First-principles data

crystal	space group	system	theory	r2SCAN phonon-limited temperature coefficient of resistivity α at 300 K with any correction for spin-orbit coupling [% per K]
Sc2SbTe	R-3m	spin-orbit: if heavy	Ziman's formula (on r²SCAN's electron-phonon coupling, with PBEsol's spin-orbit correction)	0.362
LaInBiSb	P2₁/m	spin-orbit: if heavy	Ziman's formula (on r²SCAN's electron-phonon coupling, with PBEsol's spin-orbit correction)	0.342
PtTe2	P-3m1	-	Ziman's formula (on r²SCAN's electron-phonon coupling, with PBEsol's spin-orbit correction)	0.349
Pd₈Te	I4/mmm	-	Ziman's formula (on r²SCAN's electron-phonon coupling, with PBEsol's spin-orbit correction)	0.347